Simulation summary

Formula  Symmetry  System  Functional  Remark  Result
Pb2BiTaO6  P4/mmm  -  PBEsol  -  energy of formation -1.56 eV/atom
HgSnSeTe  Ima2  with the lattice vectors of CdSnSeTe  r2SCAN  -  mean distance to the nearest neighbour 2.843 Å; mean distance from the Hg site to its 4 nearest neighbours 2.831 Å
GaS  -  sheet, with the lattice vectors of GaSe  rev-vdW-DF2  doubtful  hole mass (harmonic mean over directions) 1.760 m_e
TiCuNiAl  P4mm  -  PBEsol  -  density of states within about 0.2 eV of the Fermi level 0.838 states/eV per atom; mean Fermi velocity 3.370 10⁵ m/s; Drude plasma energy (mean over directions) 5.010 eV; Drude plasma energy (in the basal plane) 5.427 eV; Drude plasma energy (along c) 4.051 eV; resistivity times mean free path, ρλ (mean over directions) 8.525 10⁻¹⁶ Ω m²
tetragonal BaTiO3  P4mm  under biaxial strain of +1% in the (110) plane  PBE  -  strain normal to the (110) plane -0.466 %
Na4Br3Cl  Pm-3m  -  r2SCAN  -  calculated smallest direct gap 5.232 eV
NiAs-type MnTe  -  +1% axial strain in the [1-100] direction  MACE-MPA-0 (machine-learned potential)  -  energy relative to the unstrained cell 0.331 meV/atom; uniaxial stress, positive in tension 0.443 GPa
HfGeS3Se  P3m1  -  PET-MAD-S 1.6+D3(BJ) (machine-learned potential)  -  volume 21.8 Å³/atom